At the PBEsol level, Ru2TaTi (P4/mmm, tetragonal) (remark: doubtful) shows a density of electronic states g(E) within roughly 0.4 eV on either side of the Fermi level of 0.728 states/eV per atom.
According to r2SCAN, N2NbSeY (P-6m2, hexagonal) (remark: doubtful: it includes the strain energy of another functional's geometry) has a ΔH_f of -1.55 eV atom⁻¹.